Relaxed structures from a DFT study of Be on B's site next to C on B's site in BN (F-43m)

They can include metastable forms, forms that only their symmetry keeps from distorting, and reference structures, such as a clean host or a free molecule. Many lattices were held, and may come from another functional. Learned potentials proposed many of the starting structures, and made any amorphous part.

A supercell with the defect (106 B, 1 Be, 1 C and 108 N atoms), relaxed in r2SCAN:
216
Lattice="0 10.8294 0 -10.8294 0 0 0 0 10.8294" pbc="T T T"
B -3.605 0.001 -0.001
Be -0.009 0.01 0.014
B -9.027 1.809 0.02
B -7.216 3.612 0.003
B -0.001 3.605 -0.001
B -9.024 5.409 0
B -5.415 5.415 0.003
B -7.211 7.211 0.016
B -3.612 7.217 0.003
B -5.409 9.025 0
B -1.808 9.028 0.02
N -6.326 0.893 0.9
N -2.709 0.901 0.901
N -9.88 0.953 0.95
N -8.109 2.72 0.904
N -4.515 2.706 0.901
N -0.901 2.709 0.9
N -9.925 4.515 0.902
N -6.315 4.515 0.903
N -2.706 4.515 0.901
N -8.119 6.316 0.904
N -4.515 6.314 0.903
N -0.893 6.326 0.9
N -6.316 8.119 0.904
N -2.72 8.109 0.904
N -9.894 8.151 0.865
N -8.151 9.893 0.865
N -4.515 9.925 0.902
N -0.953 9.88 0.95
B -9.049 0.026 1.806
B -10.815 1.808 1.804
B -7.22 1.806 1.805
B -3.607 1.801 1.801
B -9.021 3.612 1.808
B -5.413 3.608 1.805
B -1.801 3.607 1.801
B -10.827 5.416 1.802
B -7.215 5.41 1.809
B -3.608 5.413 1.805
B -9.008 7.218 1.805
B -5.41 7.215 1.809
B -1.806 7.22 1.805
B -7.218 9.008 1.805
B -3.611 9.022 1.808
B -0.026 9.05 1.806
B -5.416 10.827 1.802
B -1.807 10.816 1.805
N -8.112 0.895 2.709
N -4.516 0.9 2.706
N -0.902 0.902 2.709
N -9.924 2.72 2.719
N -6.316 2.707 2.707
N -2.707 2.707 2.705
N -8.119 4.516 2.709
N -4.511 4.511 2.707
N -0.9 4.516 2.706
N -9.923 6.327 2.698
N -6.316 6.316 2.709
N -2.707 6.316 2.707
N -8.121 8.121 2.705
N -4.516 8.119 2.709
N -0.895 8.112 2.71
N -9.93 9.93 2.706
N -6.327 9.923 2.697
N -2.72 9.924 2.719
B -7.22 0.001 3.61
B -0.004 0.005 3.609
B -9.025 1.807 3.61
B -5.414 1.804 3.608
B -1.803 1.803 3.606
B -10.826 3.613 3.612
B -7.218 3.609 3.611
B -3.608 3.608 3.608
B -9.021 5.417 3.609
B -5.412 5.413 3.611
B -1.804 5.414 3.608
B -7.217 7.217 3.613
B -3.609 7.218 3.611
B 0 7.22 3.61
B -9.028 9.029 3.609
B -5.416 9.021 3.609
B -1.807 9.025 3.61
B -3.613 10.827 3.612
N -9.926 0.903 4.513
N -6.317 0.9 4.512
N -2.708 0.902 4.513
N -8.12 2.707 4.513
N -4.513 2.707 4.511
N -0.902 2.708 4.513
N -9.926 4.517 4.513
N -6.317 4.512 4.513
N -2.707 4.513 4.511
N -8.121 6.318 4.512
N -4.512 6.317 4.513
N -0.901 6.317 4.512
N -9.926 8.122 4.511
N -6.318 8.121 4.512
N -2.707 8.12 4.513
N -8.122 9.926 4.511
N -4.517 9.925 4.513
N -0.903 9.926 4.513
B -9.025 0.001 5.414
B -5.414 0 5.413
B -1.804 0 5.416
B -7.219 1.805 5.414
B -3.61 1.805 5.413
B 0 1.805 5.416
B -9.024 3.609 5.416
B -5.414 3.61 5.414
B -1.805 3.61 5.413
B -7.219 5.414 5.416
B -3.609 5.414 5.414
B 0 5.415 5.413
B -9.024 7.219 5.413
B -5.414 7.219 5.416
B -1.805 7.22 5.414
B -7.219 9.025 5.413
B -3.609 9.025 5.416
B 0 9.025 5.414
N -8.121 0.901 6.317
N -4.515 0.902 6.313
N -0.901 0.901 6.32
N -9.926 2.705 6.319
N -6.318 2.708 6.317
N -2.709 2.709 6.314
N -8.122 4.514 6.319
N -4.514 4.514 6.316
N -0.903 4.515 6.313
N -9.926 6.316 6.315
N -6.319 6.318 6.319
N -2.708 6.318 6.317
N -8.121 8.121 6.315
N -4.514 8.122 6.319
N -0.901 8.121 6.317
N -9.925 9.925 6.317
N -6.316 9.926 6.315
N -2.705 9.926 6.319
B -7.213 0.002 7.213
B -3.61 0.004 7.216
B -9.025 1.8 7.225
B -5.414 1.807 7.217
B -1.807 1.807 7.218
B -7.221 3.609 7.22
B -3.611 3.611 7.218
B -0.004 3.611 7.216
B -9.027 5.414 7.219
B -5.415 5.415 7.22
B -1.807 5.414 7.217
B -7.221 7.221 7.219
B -3.609 7.221 7.22
B -0.001 7.214 7.213
B -9.022 9.022 7.213
B -5.413 9.028 7.219
B -1.799 9.026 7.225
B -10.827 10.827 7.227
N -9.925 0.889 8.134
N -6.316 0.903 8.12
N -2.719 0.903 8.11
N -8.123 2.706 8.123
N -4.516 2.711 8.119
N -0.904 2.719 8.11
N -9.927 4.513 8.121
N -6.32 4.515 8.123
N -2.711 4.516 8.119
N -8.122 6.323 8.129
N -4.515 6.32 8.123
N -0.903 6.316 8.12
N -9.925 8.109 8.112
N -6.323 8.122 8.129
N -2.706 8.123 8.124
N -8.109 9.925 8.112
N -4.513 9.927 8.121
N -0.889 9.925 8.134
B -5.409 0.005 9.02
B -1.803 0.019 9.029
B -7.219 1.806 9.023
B -3.611 1.809 9.02
B -0.019 1.803 9.029
B -9.029 3.605 9.027
B -5.416 3.611 9.023
B -1.808 3.611 9.02
B -7.221 5.414 9.026
B -3.611 5.416 9.024
B -0.004 5.409 9.02
B -9.04 7.21 9.015
B -5.414 7.222 9.026
B -1.806 7.219 9.024
B -10.816 9.005 9.026
B -7.21 9.041 9.015
B -3.605 9.029 9.028
B -9.005 10.816 9.026
N -8.119 0.9 9.927
N -4.514 0.903 9.925
N -0.947 0.947 9.879
N -9.928 2.708 9.929
N -6.317 2.708 9.926
N -2.72 2.72 9.924
N -8.122 4.514 9.927
N -4.518 4.518 9.926
N -0.903 4.514 9.925
N -9.927 6.316 9.924
N -6.324 6.324 9.929
N -2.708 6.317 9.926
N -4.514 8.122 9.927
N -0.9 8.119 9.927
N -9.845 9.845 9.921
N -6.316 9.927 9.924
N -2.708 9.928 9.929
N -8.137 8.137 9.955
B -7.218 0.005 10.808
B -5.415 1.804 10.826
B -1.803 1.803 10.811
B -3.612 3.612 10.825
B -1.804 5.415 10.826
B -0.005 7.218 10.809
C -9.021 9.021 10.806
